Computed values

PdCu3Ga2 intermetallic (space group #164) | r2SCAN | shear modulus: 45 GPa | Young's modulus: 123 GPa
Ba4LaSbSe4 (space group #87) | r2SCAN+rVV10 | shear modulus: 25 GPa | Young's modulus: 62 GPa
SrLaAlTiO6 (space group P4mm) | r2SCAN | shear modulus: 125 GPa | Young's modulus: 310 GPa
B19 WIr (space group Pmma) | r2SCAN | shear modulus: 195 GPa | Young's modulus: 496 GPa
titanium platinum indium silicide Ti8Pt8InSi7 (space group #216) | PBEsol | shear modulus: 59 GPa | Young's modulus: 158 GPa
zinc tantalum oxide ZnTa2O6 (space group #162) | r2SCAN | shear modulus: 70 GPa | Young's modulus: 186 GPa
yttrium scandium antimonide Y3ScSb4 (space group #221) | r2SCAN+rVV10 | shear modulus: 40 GPa | Young's modulus: 101 GPa
Cd3In2Sn3O12 (space group P21/m) | r2SCAN | shear modulus: 75 GPa | Young's modulus: 198 GPa